Computed values

When tricarbonyl(trimethylenemethane)ruthenium adsorbed on a full inhibitor layer of phenol (bound by phenol + OH* → C6H5O* + H2O; 4.1 per nm²) on amorphous SiO2 with 4.1 OH/nm² (simulation cell cross-section 1.45 nm²) is calculated with r2SCAN+rVV10 (remark: one patch of a glass that a learned potential made; the slab has a lower form), the minimum C(molecule)–H(inhibitor) distance is 2.65 Å, the vertical distance of the precursor's Ru above the undisturbed layer's highest heavy atom is 0.7 Å and the q_Bader of the adsorbed molecule is -0.01 e.
We ran r2SCAN+rVV10 on (cyclopentadienyl)tris(dimethylamido)hafnium adsorbed on a full inhibitor layer of aniline (bound by aniline → C6H6N* + ½ H2; 2.7 per nm²), less one molecule per cell, on bare W(110) (1.48 nm² cell) (remark: its electronic state is in doubt) and found that its minimum C(molecule)–H(inhibitor) distance is 2.27 Å, its vertical distance of the precursor's Hf above the undisturbed layer's highest heavy atom is 3.3 Å and its q_Bader of the adsorbed molecule is -0.05 e.
We ran r2SCAN+rVV10 on tricarbonyl(trimethylenemethane)ruthenium adsorbed on a full inhibitor layer of (dimethylamino)dimethyl(octyl)silane (bound by SiMe2(nOct)(NMe2) → SiC12H28N* + ½ H2; 1.1 per nm²) on clean TiN(100) (simulation cell cross-section 1.78 nm²) and found that its minimum C(molecule)–H(inhibitor) distance is 2.57 Å, its vertical distance of the precursor's Ru above the undisturbed layer's highest heavy atom is 1.5 Å and its q_Bader of the adsorbed molecule is -0.02 e.
We ran r2SCAN+rVV10 on tricarbonyl(trimethylenemethane)ruthenium adsorbed on a full inhibitor layer of 1-octanethiol (bound by OctSH → C8H17S* + ½ H2; 5.7 per nm²), less one molecule per cell, on pristine Ru(0001) (simulation cell cross-section 1.57 nm²) (remark: the reference layer relaxed to a lower form) and found that its minimum C(molecule)–H(inhibitor) distance is 2.72 Å, its vertical distance of the precursor's Ru above the undisturbed layer's highest heavy atom is 3.1 Å and its q_Bader of the adsorbed molecule is -0.01 e.